Relaxed structures from a DFT study of interstitial C at the threading screw (c-type) dislocation in AlN (P63mc)

They can include metastable forms and reference structures, such as a clean host or a free molecule. Learned potentials proposed many of the starting structures, and made any amorphous part.

The defect in the dipole's cell (Al336CN336, charge +1, net moment 1 μB), relaxed in r2SCAN:
673
Lattice="17.0646 -18.8737 2.4891 20.2065 18.8737 -2.4891 0 0 9.9566" pbc="T T T"
N 17.372 11.678 -1.367
N 26.645 11.682 -1.41
N 15.825 14.357 -1.395
N 20.463 11.685 -1.228
N 23.556 11.69 -1.242
N 18.916 14.396 -1.154
N 22.015 14.398 -1.081
Al 14.227 9.89 -1.047
Al 26.665 9.885 -0.852
Al 15.789 12.557 -0.885
N 20.462 17.103 -0.858
Al 15.794 7.221 -0.834
Al 17.346 9.884 -0.79
Al 25.1 7.198 -0.709
Al 20.449 9.882 -0.663
Al 23.555 9.889 -0.684
Al 18.902 12.576 -0.662
Al 25.12 12.579 -0.679
Al 17.334 4.501 -0.551
Al 18.89 7.188 -0.647
Al 21.995 7.189 -0.603
Al 22.011 12.581 -0.594
Al 17.342 15.261 -0.595
Al 23.543 4.497 -0.468
Al 20.435 4.496 -0.444
Al 20.462 15.272 -0.441
Al 18.883 1.806 -0.214
Al 21.981 1.804 -0.184
N 4.92 4.512 -0.128
Al 32.913 0.763 -0.036
Al 1.827 0.881 0.047
C 30.239 1.433 -0.035
Al 4.913 0.884 0.064
Al 36.007 0.861 0.066
N 7.983 4.623 0.08
Al 14.111 -0.926 0.205
Al 23.505 -0.886 0.158
Al 7.948 0.928 0.234
N 9.336 2.082 0.163
N 32.768 4.471 0.254
Al 26.555 -0.902 0.354
N 9.598 7.217 0.389
Al 15.765 -3.584 0.503
Al 25.067 -3.589 0.549
Al 6.46 3.599 0.461
N 11.155 9.905 0.529
N 11.068 -4.508 0.606
N 29.764 -4.498 0.639
Al 29.643 -1.25 0.594
N 11.158 4.511 0.577
Al 11.061 1.498 0.668
N 12.706 7.21 0.747
Al 12.666 -3.533 0.831
N 29.641 4.576 0.788
Al 7.981 6.355 0.794
Al 26.612 -6.316 0.888
Al 28.102 -3.682 0.948
N 31.39 -1.874 0.896
Al 9.449 3.778 0.869
N 28.155 7.223 0.93
N 14.256 9.901 0.854
N 12.868 1.963 1.034
N 26.623 9.888 1.048
N 15.813 12.59 1.012
N 7.982 -4.488 1.054
N 14.274 4.554 1.092
N 15.81 7.209 1.067
N 17.359 9.892 1.109
Al 11.133 -6.288 1.191
Al 29.735 -6.293 1.24
N 9.567 -1.738 1.215
N 30.483 1.953 1.199
Al 31.233 3.754 1.154
N 26.558 4.54 1.215
Al 11.116 6.308 1.155
N 25.056 7.206 1.188
N 20.446 9.889 1.236
N 23.533 9.9 1.216
N 18.91 12.597 1.236
N 25.091 12.598 1.223
Al 9.572 -8.989 1.346
N 4.908 -4.477 1.333
N 17.333 4.47 1.348
Al 29.744 6.353 1.349
N 18.892 7.178 1.252
N 21.98 7.184 1.298
Al 12.67 9.001 1.3
N 22 12.6 1.305
N 17.37 15.307 1.299
N 23.507 4.484 1.431
Al 14.225 11.688 1.434
Al 9.569 -3.618 1.508
Al 31.298 -3.609 1.477
N 6.438 -1.776 1.512
N 34.401 -1.762 1.523
N 27.8 1.857 1.528
N 20.423 4.471 1.456
Al 28.209 9.008 1.503
N 20.464 15.302 1.457
Al 8.019 -6.299 1.559
N 3.361 -1.771 1.636
N 15.755 1.744 1.586
Al 12.697 3.682 1.553
Al 14.23 6.343 1.566
Al 15.784 9.003 1.602
N 18.857 1.765 1.687
N 21.937 1.769 1.717
N 24.954 1.778 1.661
Al 28.106 3.692 1.745
Al 26.626 6.341 1.705
Al 25.092 8.999 1.743
Al 17.347 11.676 1.71
Al 26.651 11.661 1.675
Al 15.803 14.355 1.66
Al 17.325 6.293 1.811
Al 18.889 8.982 1.789
Al 21.994 8.988 1.84
Al 20.452 11.678 1.848
Al 23.555 11.686 1.838
Al 6.475 -3.609 1.905
N 1.815 0.924 1.946
N 32.834 0.959 1.933
Al 15.76 3.603 1.917
Al 20.431 6.29 1.926
Al 23.532 6.301 1.897
Al 18.908 14.369 1.92
Al 3.366 -3.601 2.05
N 17.293 -0.935 2.003
N 20.411 -0.929 2.006
N 4.912 0.931 1.969
N 35.978 0.931 1.956
Al 25.058 3.617 2.034
Al 22.013 14.375 1.996
N 14.088 -0.981 2.125
N 23.508 -0.932 2.064
Al 32.785 -0.925 2.075
N 7.951 0.94 2.098
Al 18.865 3.597 2.09
Al 21.966 3.6 2.126
Al 7.895 -0.887 2.208
N 26.558 -0.92 2.232
Al 10.683 -0.723 2.194
Al 14.123 0.944 2.192
Al 29.194 0.932 2.199
Al 20.469 17.065 2.218
N 18.869 -14.376 2.307
N 18.867 -3.616 2.273
N 21.981 -3.616 2.297
Al 1.813 -0.91 2.331
Al 4.905 -0.91 2.311
Al 35.97 -0.913 2.288
Al 17.297 0.905 2.348
N 15.727 -14.386 2.404
N 20.428 -6.298 2.447
N 15.749 -3.623 2.398
N 29.512 -0.806 2.357
Al 20.396 0.905 2.397
Al 23.459 0.908 2.417
Al 26.413 0.917 2.4
N 10.975 0.995 2.428
N 6.477 3.624 2.367
N 17.311 -11.696 2.509
N 20.427 -11.678 2.474
N 18.872 -8.994 2.52
N 17.317 -6.305 2.5
N 23.545 -6.297 2.544
N 25.093 -3.615 2.452
N 23.526 -11.637 2.593
N 15.765 -9.01 2.64
N 21.982 -8.975 2.551
Al 3.369 1.784 2.643
N 14.195 -11.691 2.71
N 25.104 -8.979 2.729
N 14.209 -6.345 2.701
N 12.639 -3.687 2.736
Al 15.734 -1.773 2.737
Al 18.856 -1.787 2.681
Al 21.958 -1.79 2.711
Al 34.421 1.763 2.68
N 9.554 3.7 2.727
N 8.026 6.332 2.694
Al 17.322 -15.297 2.84
Al 20.429 -15.293 2.829
N 26.659 -6.291 2.788
N 28.198 -3.595 2.838
Al 25.045 -1.789 2.843
Al 6.444 1.788 2.754
N 12.644 -8.997 2.906
Al 20.421 -4.483 2.927
Al 31.332 1.884 2.92
Al 4.915 4.489 2.947
Al 14.199 -15.316 3.016
Al 18.88 -12.598 3.02
N 11.074 -11.677 3.045
Al 17.323 -4.484 2.977
Al 23.524 -4.484 3.018
Al 9.493 1.853 3.028
N 31.337 3.731 3.017
Al 15.776 -12.605 3.135
Al 21.976 -12.583 3.065
Al 17.335 -9.904 3.146
Al 20.429 -9.887 3.104
Al 18.88 -7.189 3.076
Al 21.975 -7.177 3.103
N 11.087 -6.307 3.092
N 29.78 -6.261 3.141
Al 28.189 -1.744 3.123
N 11.157 6.282 3.056
Al 23.519 -9.862 3.216
N 9.534 -8.989 3.245
Al 15.791 -7.21 3.202
Al 14.242 -4.543 3.185
Al 7.98 4.527 3.212
N 29.73 6.322 3.245
N 12.707 8.976 3.2
Al 14.232 -9.894 3.34
Al 25.078 -7.181 3.275
Al 26.614 -4.484 3.284
Al 12.728 -1.963 3.321
Al 32.948 4.556 3.331
N 14.27 11.668 3.334
Al 12.672 -12.58 3.416
N 9.429 -3.726 3.378
N 31.344 -3.522 3.4
N 28.187 8.997 3.402
Al 26.634 -9.868 3.463
Al 12.682 -7.203 3.491
N 7.959 -6.33 3.46
N 12.665 3.521 3.451
N 14.245 6.271 3.461
Al 9.565 7.198 3.46
N 15.808 8.971 3.501
N 15.873 14.328 3.549
Al 28.188 -7.174 3.568
N 28.076 3.77 3.605
N 26.599 6.344 3.606
N 25.078 8.997 3.643
Al 11.122 9.89 3.608
N 17.382 11.658 3.607
N 26.637 11.672 3.575
Al 11.125 -9.886 3.655
Al 11.104 -4.515 3.671
Al 29.732 -4.472 3.706
Al 11.072 4.5 3.676
N 17.344 6.263 3.71
N 18.908 8.965 3.688
N 21.999 8.976 3.741
N 20.47 11.674 3.748
N 23.554 11.695 3.738
N 6.435 -3.576 3.815
N 10.97 -1.372 3.797
N 29.683 1.468 3.827
N 15.78 3.558 3.808
N 20.441 6.267 3.826
N 23.53 6.277 3.8
Al 12.66 7.191 3.837
N 18.947 14.363 3.817
Al 9.569 -7.204 3.853
N 3.348 -3.571 3.949
N 25.068 3.583 3.943
Al 29.745 4.546 3.861
Al 14.226 9.876 3.935
N 22.027 14.394 3.896
N 32.86 -0.807 4.016
N 18.879 3.568 3.988
N 21.976 3.568 4.026
Al 28.207 7.218 4.008
N 7.914 -0.866 4.056
N 14.114 0.862 4.106
Al 14.19 4.484 4.147
Al 15.771 7.185 4.145
Al 26.656 9.884 4.132
Al 15.807 12.534 4.092
N 20.501 17.09 4.118
Al 7.972 -4.592 4.171
Al 9.294 -2.055 4.197
N 1.811 -0.876 4.229
N 4.893 -0.875 4.21
N 35.987 -0.866 4.181
N 17.3 0.872 4.241
Al 17.343 9.865 4.189
Al 31.382 -1.868 4.259
N 20.418 0.876 4.296
N 23.518 0.877 4.319
N 26.582 0.9 4.268
Al 12.438 1.759 4.258
Al 26.591 4.608 4.329
Al 18.88 7.179 4.33
Al 25.077 7.225 4.276
Al 20.447 9.875 4.315
Al 23.548 9.896 4.297
Al 18.913 12.554 4.316
Al 25.12 12.583 4.3
Al 4.907 -4.5 4.412
Al 27.993 2.072 4.371
Al 17.305 4.489 4.425
Al 21.985 7.19 4.377
Al 22.013 12.579 4.385
Al 17.389 15.216 4.379
N 3.397 1.814 4.541
Al 20.422 4.493 4.534
Al 23.525 4.503 4.508
Al 20.479 15.261 4.536
Al 6.443 -1.807 4.648
N 15.802 -1.829 4.632
N 18.89 -1.815 4.58
N 22.008 -1.812 4.612
Al 34.427 -1.814 4.559
Al 15.696 1.799 4.605
N 34.449 1.844 4.577
N 17.32 -15.258 4.738
N 20.432 -15.259 4.729
Al 3.362 -1.808 4.721
N 25.163 -1.807 4.745
N 6.531 1.812 4.655
N 20.442 -4.499 4.828
Al 18.849 1.803 4.759
Al 21.962 1.806 4.804
Al 25.052 1.823 4.786
N 4.946 4.503 4.85
N 14.201 -15.25 4.905
N 18.881 -12.577 4.919
N 17.331 -4.511 4.876
N 23.568 -4.494 4.921
N 9.711 1.86 4.885
N 15.765 -12.578 5.034
N 21.99 -12.566 4.966
N 17.331 -9.9 5.046
N 20.439 -9.882 5.005
N 18.885 -7.197 4.977
N 21.998 -7.183 5.003
Al 1.841 0.886 5.022
Al 36.019 0.889 5.017
Al 17.337 -17.09 5.126
N 23.547 -9.867 5.115
N 15.79 -7.232 5.101
N 14.267 -4.62 5.08
N 28.447 -1.782 5.123
Al 17.342 -0.886 5.076
Al 20.437 -0.888 5.083
Al 23.554 -0.885 5.14
Al 4.95 0.882 5.053
N 8.063 4.519 5.102
N 14.213 -9.879 5.238
N 25.114 -7.189 5.174
N 26.691 -4.499 5.178
N 12.912 -2.081 5.156
Al 14.302 -0.929 5.231
Al 8.141 0.922 5.162
Al 32.987 0.908 5.154
N 32.915 4.608 5.214
N 12.662 -12.537 5.305
Al 26.724 -0.884 5.285
Al 18.884 -14.394 5.384
N 26.668 -9.881 5.362
N 12.651 -7.21 5.393
Al 18.886 -3.582 5.352
Al 21.989 -3.581 5.376
N 9.611 7.2 5.358
Al 15.785 -14.401 5.478
N 28.232 -7.194 5.468
Al 20.434 -6.278 5.526
Al 15.791 -3.599 5.464
Al 25.097 -3.578 5.543
Al 6.486 3.582 5.456
N 11.155 9.886 5.507
Al 17.34 -11.699 5.587
Al 20.432 -11.686 5.552
N 11.093 -9.888 5.555
Al 18.886 -8.988 5.598
Al 21.979 -8.974 5.631
Al 17.341 -6.289 5.574
Al 23.537 -6.277 5.624
N 11.09 -4.508 5.571
N 29.827 -4.514 5.604
Al 29.89 1.22 5.578
N 31.51 2.018 5.606
N 11.179 4.504 5.569
Al 23.517 -11.665 5.68
Al 15.801 -9.004 5.72
Al 11.185 -1.504 5.651
N 29.704 4.549 5.745
N 12.704 7.193 5.733
Al 14.248 -11.669 5.781
Al 25.083 -8.98 5.807
N 9.539 -7.202 5.753
Al 14.271 -6.351 5.795
Al 9.584 3.529 5.791
Al 8.021 6.297 5.765
N 14.259 9.881 5.833
Al 26.638 -6.29 5.862
Al 12.8 -3.776 5.866
Al 28.209 -3.6 5.879
N 28.178 7.212 5.909
Al 12.684 -8.994 5.985
N 9.377 -1.964 6.009
Al 31.382 3.83 5.961
N 14.263 4.483 6.029
N 15.806 7.184 6.04
N 26.64 9.899 6.03
N 15.839 12.546 5.991
Al 11.131 -11.672 6.127
N 7.971 -4.553 6.075
N 31.465 -1.889 6.115
Al 11.113 6.286 6.146
N 17.366 9.87 6.087
Al 11.132 -6.303 6.157
Al 29.743 -6.304 6.225
N 12.675 1.731 6.199
N 26.642 4.49 6.231
N 18.899 7.171 6.231
N 25.084 7.19 6.176
N 20.456 9.879 6.216
N 23.545 9.894 6.197
N 18.926 12.575 6.217
N 25.106 12.605 6.199
Al 9.574 -8.989 6.323
N 4.91 -4.471 6.311
N 28.256 1.808 6.284
N 17.338 4.471 6.327
Al 29.766 6.329 6.322
N 21.994 7.175 6.278
Al 12.672 8.986 6.279
N 22.012 12.595 6.285
N 17.402 15.252 6.283
N 34.521 -1.842 6.444
N 20.441 4.466 6.435
N 23.546 4.463 6.411
Al 14.234 11.668 6.408
N 20.481 15.29 6.437
Al 9.548 -3.681 6.537
Al 31.353 -3.723 6.503
N 6.489 -1.747 6.544
Al 29.829 -1.161 6.499
N 15.81 1.771 6.509
Al 12.676 3.613 6.483
Al 14.225 6.296 6.52
Al 28.221 9.004 6.48
Al 8.013 -6.339 6.562
N 3.386 -1.77 6.621
Al 15.784 8.984 6.576
N 25.138 1.749 6.678
N 18.889 1.767 6.659
N 21.999 1.765 6.701
Al 28.236 3.619 6.72
Al 26.661 6.316 6.694
Al 25.11 8.996 6.723
Al 17.36 11.653 6.69
Al 26.677 11.688 6.652
Al 15.831 14.303 6.663
Al 17.329 6.29 6.79
Al 18.897 8.974 6.768
Al 22.005 8.982 6.819
Al 20.465 11.669 6.828
Al 23.57 11.686 6.815
Al 6.483 -3.603 6.885
N 1.863 0.923 6.921
N 4.964 0.932 6.947
N 36.087 0.915 6.913
Al 15.77 3.606 6.894
Al 20.44 6.286 6.905
Al 23.55 6.29 6.876
Al 18.93 14.346 6.901
N 17.351 -17.053 7.02
Al 3.376 -3.6 7.032
N 17.341 -0.934 6.981
N 20.444 -0.927 6.983
N 23.563 -0.932 7.033
N 33.211 0.792 6.985
Al 25.11 3.601 7.027
Al 22.031 14.372 6.975
Al 33.031 -1.004 7.103
N 14.296 -0.945 7.096
N 8.165 0.979 7.083
Al 18.879 3.598 7.065
Al 21.991 3.597 7.108
N 26.731 -0.973 7.177
Al 8.121 -0.943 7.156
Al 11.577 0.706 7.184
Al 14.358 0.882 7.204
Al 20.493 17.056 7.197
N 18.889 -14.374 7.285
N 18.884 -3.614 7.252
N 21.996 -3.613 7.275
Al 1.842 -0.912 7.309
Al 4.947 -0.908 7.294
Al 36.026 -0.928 7.264
Al 17.343 0.908 7.322
Al 26.739 0.917 7.332
N 15.77 -14.369 7.382
N 20.436 -6.299 7.426
N 15.773 -3.625 7.37
N 25.112 -3.616 7.437
N 11.267 -1.011 7.419
Al 20.436 0.906 7.372
Al 23.554 0.906 7.391
N 6.5 3.622 7.352
N 17.327 -11.687 7.488
N 20.441 -11.682 7.453
N 18.881 -8.993 7.499
N 21.991 -8.984 7.53
N 17.327 -6.306 7.475
N 23.55 -6.299 7.523
Al 31.745 1.825 7.493
N 23.55 -11.671 7.577
N 15.776 -8.996 7.62
Al 3.406 1.784 7.618
N 14.225 -11.649 7.682
N 25.106 -8.994 7.704
N 14.226 -6.331 7.695
N 12.696 -3.703 7.725
Al 18.887 -1.785 7.663
Al 21.989 -1.785 7.686
Al 34.605 1.75 7.708
Al 6.521 1.771 7.689
N 9.612 3.683 7.697
N 8.039 6.342 7.656
Al 17.345 -15.293 7.822
Al 20.448 -15.294 7.807
N 26.656 -6.326 7.755
N 28.212 -3.684 7.765
Al 15.807 -1.789 7.758
Al 25.1 -1.773 7.795
N 31.328 3.643 7.846
N 12.65 -8.986 7.885
Al 20.433 -4.483 7.905
Al 4.927 4.483 7.929
Al 14.248 -15.278 7.995
Al 18.891 -12.596 7.998
Al 21.988 -12.593 8.047
N 11.094 -11.668 8.032
Al 17.338 -4.488 7.952
Al 23.532 -4.482 7.998
Al 12.754 -1.858 8.027
N 11.161 6.305 8.046
Al 15.791 -12.589 8.108
Al 17.342 -9.898 8.126
Al 20.435 -9.89 8.083
Al 18.887 -7.189 8.055
Al 21.981 -7.182 8.081
N 11.092 -6.283 8.057
N 29.777 -6.304 8.124
Al 8.009 4.542 8.141
Al 23.528 -9.885 8.193
N 9.54 -8.975 8.224
Al 15.802 -7.203 8.19
Al 14.272 -4.527 8.212
Al 26.615 -4.53 8.242
N 29.733 6.266 8.22
N 12.709 8.991 8.178
Al 14.245 -9.873 8.322
Al 25.074 -7.199 8.251
Al 28.098 -1.914 8.287
N 29.813 -1.199 8.349
Al 9.527 1.962 8.286
Al 32.895 4.497 8.302
N 14.262 11.68 8.308
Al 12.718 -12.525 8.41
Al 26.634 -9.887 8.44
N 31.402 -3.717 8.369
N 9.582 -3.526 8.434
N 12.819 3.722 8.352
N 14.285 6.329 8.421
Al 9.567 7.203 8.444
N 28.193 8.979 8.379
Al 12.685 -7.192 8.465
N 8 -6.274 8.456
N 15.816 8.995 8.476
Al 11.128 -9.877 8.635
Al 28.183 -7.198 8.55
N 28.176 3.515 8.627
Al 11.145 4.517 8.635
N 26.636 6.277 8.586
N 25.092 8.981 8.619
Al 11.12 9.892 8.586
Al 11.175 -4.5 8.669
Al 29.739 -4.52 8.693
N 17.356 6.276 8.692
N 18.91 8.974 8.668
N 22.002 8.977 8.719
Al 9.586 -7.188 8.843
N 6.467 -3.562 8.776
N 11.283 1.366 8.776
N 15.811 3.573 8.804
Al 29.795 4.481 8.835
N 20.448 6.27 8.804
N 23.54 6.268 8.774
Al 12.677 7.209 8.803
N 3.369 -3.573 8.93
N 33.005 -0.98 8.947
N 25.083 3.56 8.918
Al 31.446 -1.957 8.996
N 18.897 3.57 8.964
N 21.988 3.569 9.005
Al 28.217 7.196 8.989
Al 8.054 -4.486 9.128
N 8.131 -0.863 9.07
N 14.336 0.863 9.05
N 31.258 1.215 9.13
Al 14.273 4.594 9.145
Al 9.802 -1.762 9.227
N 1.835 -0.881 9.208
N 4.949 -0.874 9.187
N 36.012 -0.893 9.168
N 26.665 0.836 9.226
N 17.355 0.872 9.22
Al 12.956 2.055 9.18
N 20.436 0.874 9.269
N 23.533 0.868 9.279
Al 26.652 4.511 9.286
Al 4.939 -4.492 9.387
N 3.37 1.814 9.516
Al 34.472 -1.873 9.576
Al 6.55 -1.801 9.565
N 18.859 -1.814 9.563
N 21.972 -1.815 9.585
N 6.451 1.829 9.584
Al 15.804 1.806 9.647
Al 28.175 1.831 9.627
N 34.43 1.788 9.591
N 17.333 -15.26 9.724
N 20.447 -15.258 9.707
Al 3.398 -1.808 9.692
N 15.722 -1.814 9.659
N 25.066 -1.82 9.693
Al 25.094 1.799 9.718
N 20.425 -4.5 9.806
N 14.216 -15.283 9.894
N 18.882 -12.575 9.898
N 21.994 -12.571 9.947
N 17.304 -4.504 9.855
N 23.541 -4.505 9.898
N 12.54 -1.862 9.885
N 15.763 -12.579 10.009
N 17.321 -9.892 10.026
N 20.434 -9.882 9.983
N 18.873 -7.194 9.956
N 21.987 -7.187 9.98
Al 17.395 -17.093 10.108
N 23.541 -9.872 10.091
N 15.763 -7.205 10.087
N 26.629 -4.565 10.143
N 14.187 -4.522 10.103
N 28.008 -1.992 10.117
Al 17.302 -0.884 10.065
Al 20.413 -0.888 10.061
N 14.206 -9.887 10.222
N 25.095 -7.209 10.151
N 12.661 -12.57 10.31
N 26.665 -9.88 10.341
Al 18.868 -3.582 10.33
Al 18.893 -14.392 10.363
N 12.636 -7.205 10.363
Al 21.971 -3.583 10.353
Al 15.787 -14.397 10.459
Al 20.433 -11.687 10.53
N 11.088 -9.898 10.534
N 28.22 -7.197 10.452
Al 20.425 -6.279 10.503
Al 17.336 -11.696 10.565
Al 18.88 -8.986 10.577
Al 21.975 -8.976 10.607
Al 17.328 -6.283 10.557
Al 23.525 -6.283 10.6
Al 23.522 -11.667 10.65
Al 15.787 -8.992 10.7
N 9.542 -7.198 10.74
Al 14.244 -11.682 10.77
Al 25.075 -8.989 10.785
Al 14.228 -6.299 10.767
Al 12.677 -8.99 10.962
Al 11.122 -11.687 11.102
N 17.332 -17.066 12.007
